DFT results

We ran r2SCAN+U+rVV10 on TlCaMnCl5 [C2/c] and found that its m_h at 10° to the (100) plane normal is 2.5 m₀, its hole effective mass along [010] is 14 m₀ and its m_h* (10° from c) is 19 m₀. We ran DFT (r2SCAN) on MgZnO2 [Pmc2_1] and found that its hole mass along the a-axis is 1.3 m₀, its hole effective mass along the c axis is 4.6 m₀ and its hole effective mass along [010] is 19 m₀. We ran r2SCAN+rVV10 on Rb2Ge2S5 [C2/c] and found that its effective hole mass along a direction 8° from the a axis is 2.4 m₀, its hole effective mass along [010] is 3.0 m₀ and its hole effective mass m_h* at 8° from the (001) normal is 9.0 m₀. We ran r2SCAN+rVV10 on RbB5O6(OH)4·2H2O [Aea2] and found that its hole mass along the a-axis is 15 m₀, its hole effective mass along [010] is 20 m₀ and its hole effective mass along the c axis is 20 m₀. We ran r2SCAN+rVV10 on CuPdBr6 [C2/m] and found that its m_h* along [101] is 2.1 m₀, its hole mass along an axis tilted 2° from [10−1] is 5.7 m₀ and its hole effective mass along [010] is 8.4 m₀. We ran r2SCAN+U on LiInUCl6 [P-31c] and found that its effective mass of holes in the a–b plane is 1.3 m₀ and its hole effective mass along the c axis is 1.7 m₀. When Ag2PbCl4 [C2/m] is calculated with r2SCAN+rVV10, the hole effective mass m_h* at 11° from the (001) normal is 0.91 m₀, the hole effective mass along [010] is 2.8 m₀ and the effective hole mass along a direction 11° from the a axis is 3.5 m₀. We ran r2SCAN+rVV10 on Cs4V2S7 [C2/m] and found that its hole effective mass m_h* at 21° from the (001) normal is 0.43 m₀, its hole effective mass along [010] is 1.2 m₀ and its hole mass along an axis tilted 8° from [10−1] is 8.3 m₀. When BiAsTe3 [P21/m] is calculated with r2SCAN+rVV10, the hole effective mass along [010] is 0.39 m₀, the m_h at 2° to the (100) plane normal is 0.40 m₀ and the m_h* (2° from c) is 2.2 m₀. When KAgBaCl4 [P2_1/m] is calculated with r2SCAN+rVV10, the hole effective mass along [010] is 0.80 m₀, the hole mass along an axis tilted 18° from [101] is 24 m₀ and the hole mass along an axis tilted 7° from [10−1] is 38 m₀. We ran DFT (r2SCAN) on ZnNbF6 [P312] and found that its effective mass of holes in the a–b plane is 26 m₀ and its hole effective mass along the c axis is 36 m₀. When Na2InTiS4 [P2/m] is calculated with DFT (r2SCAN), the effective hole mass along a direction 2° from the a axis is 2.4 m₀, the hole effective mass along [010] is 3.0 m₀ and the hole effective mass m_h* at 2° from the (001) normal is 12 m₀. We ran DFT (r2SCAN) on TlAcF4 [I4_1/amd] and found that its effective mass of holes in the a–b plane is 3.6 m₀ and its hole effective mass along the c axis is 19 m₀. We ran r2SCAN+U on Cd2MnNpO6 [R-3] and found that its effective mass of holes in the a–b plane is 1.6 m₀ and its hole effective mass along the c axis is 1.1 m₀. We ran r2SCAN+U on RaGd2CoO5 [Immm] and found that its hole mass along the a-axis is 2.5 m₀, its hole effective mass along the c axis is 11 m₀ and its hole effective mass along [010] is 24 m₀. We ran r2SCAN+U+rVV10 on KCaCrBr6 [P-31c] and found that its effective mass of holes in the a–b plane is 9.5 m₀ and its hole effective mass along the c axis is 9.3 m₀. When WSb2O6 [Aea2] is calculated with DFT (r2SCAN), the hole effective mass along the c axis is 0.90 m₀, the hole mass along the a-axis is 3.0 m₀ and the hole effective mass along [010] is 6.8 m₀. We ran r2SCAN+rVV10 on NpOBr [P4/nmm] and found that its effective mass of holes in the a–b plane is 8.6 m₀. We ran DFT (r2SCAN) on Li3Zn(CO3)(PO4) [P2_1] and found that its hole effective mass along [010] is 0.87 m₀, its effective hole mass along a direction 2° from the a axis is 6.6 m₀ and its hole effective mass m_h* at 2° from the (001) normal is 12 m₀. When C26H32Cl2N4NiO2 [P-1] is calculated with r2SCAN+rVV10, the hole effective mass m_h* at 6° from [010] is 0.97 m₀ and the effective hole mass along a direction 5° from the a axis is 12 m₀. We ran DFT (r2SCAN) on KBa4Ti5O14F [P4/mmm] and found that its effective mass of holes in the a–b plane is 1.1 m₀. We ran r2SCAN+rVV10 on NdIBr2 [C2/m] and found that its hole mass along an axis tilted 2° from [101] is 0.51 m₀, its hole effective mass along [010] is 1.8 m₀ and its hole mass along an axis tilted 2° from [10−1] is 4.4 m₀. When perovskite ferrous titanate [Pnma] is calculated with r2SCAN+U, the hole effective mass along [010] is 24 m₀ and the hole effective mass along the c axis is 30 m₀. We ran r2SCAN+rVV10 on La2CuScTe5 [Cmc2_1] and found that its hole mass along the a-axis is 0.25 m₀, its hole effective mass along the c axis is 0.73 m₀ and its hole effective mass along [010] is 1.0 m₀. We ran r2SCAN+rVV10 on K2S3 [Cmc21] and found that its hole effective mass along the c axis is 2.5 m₀, its hole mass along the a-axis is 3.2 m₀ and its hole effective mass along [010] is 8.4 m₀. When AuGaS2 [R-3m] is calculated with DFT (r2SCAN), the effective mass of holes in the a–b plane is 0.60 m₀ and the hole effective mass along the c axis is 0.50 m₀. When KIn2Sn2Cl7 [Imm2] is calculated with r2SCAN+rVV10, the hole mass along the a-axis is 0.26 m₀ and the hole effective mass along the c axis is 2.3 m₀. We ran r2SCAN+rVV10 on C22H18CuEr2N2O18 [P-1] and found that its hole effective mass m_h* at 20° from [010] is 17 m₀ and its m_h at 20° to the (100) plane normal is 35 m₀. When Tl2Mn2Cl7 [C2/m] is calculated with r2SCAN+U+rVV10, the m_h* (5° from c) is 0.90 m₀, the hole effective mass along [010] is 2.0 m₀ and the m_h at 5° to the (100) plane normal is 5.0 m₀. When LiCl3 [P2_1/m] is calculated with r2SCAN+rVV10, the hole effective mass along [010] is 1.2 m₀ and the m_h at 22° to the (100) plane normal is 5.9 m₀. We ran r2SCAN+rVV10 on Rb3GePSe7 [P-1] and found that its hole mass along an axis tilted 28° from [1−11] is 4.8 m₀, its hole mass along an axis tilted 13° from [11−1] is 7.6 m₀ and its hole mass along an axis tilted 7° from [011] is 14 m₀. We ran r2SCAN+rVV10 on InSnF3 [Cmcm] and found that its hole effective mass along [010] is 1.5 m₀, its hole mass along the a-axis is 1.8 m₀ and its hole effective mass along the c axis is 2.2 m₀.